First-principles data

## tetragonal AuCs3I2 (space group I4/mmm)
N12 results
formation energy from the elements: -1.0 eV atom⁻¹

## YLaRu2Sn2 (space group P4mm)
r2SCAN meta-GGA results
formation energy from the elements: -0.6 eV atom⁻¹

## orthorhombic ScCu3S4 (space group Cmmm)
PET-OMat-S (machine-learned potential) results
formation energy from the elements: -0.6 eV atom⁻¹

## L10 PtV
r2SCAN meta-GGA results
formation energy from the elements: -0.6 eV atom⁻¹

## orthorhombic SnNb2Sc2Ge (space group Imma)
PET-OMAD-S (machine-learned potential) results
formation energy from the elements: -0.6 eV atom⁻¹

## tetragonal CdAg2SiSe4 (space group I-42m)
DFT (PBEsol) results
formation energy from the elements: -0.3 eV atom⁻¹

## monoclinic Zn2Ag4CaSr5 (space group C2/m)
DFT (PBEsol) results
formation energy from the elements: -0.2 eV atom⁻¹

## orthorhombic GaZr3 (space group Pmmn)
HSE06 hybrid DFT results
formation energy from the elements: -0.3 eV atom⁻¹

## monoclinic AgCuB2S2Se2 (space group C2)
SG4 results
remark: doubtful: it includes the strain energy of another functional's geometry
formation energy from the elements: -0.2 eV atom⁻¹

## tetragonal Al3Cu2Pd (space group P4/mmm)
HSE06 hybrid DFT results
formation energy from the elements: -0.5 eV atom⁻¹

## hexagonal RuW4NbC6 (space group P-6m2)
DFT (PBEsol) results
formation energy from the elements: -0.1 eV atom⁻¹

## InPO4 (space group I-4)
r2SCAN meta-GGA results
formation energy from the elements: -2.2 eV atom⁻¹

## rhombohedral PdMo2Te3Se3 (space group R3)
MS-PBEl results
remark: doubtful: it includes the strain energy of another functional's geometry
formation energy from the elements: -0.1 eV atom⁻¹

## monoclinic ordered HgS0.25Se0.75 (space group Cm)
DFT-LDA results
remark: doubtful: it includes the strain energy of another functional's geometry
formation energy from the elements: -0.2 eV atom⁻¹

## monoclinic TaGaSrO5 (space group C2/c)
DFT (PBEsol) results
formation energy from the elements: -2.8 eV atom⁻¹

## rhombohedral Ca2BaSeO6 (space group R-3)
MACE-MPA-0+D3(BJ) (machine-learned potential) results
formation energy from the elements: -2.3 eV atom⁻¹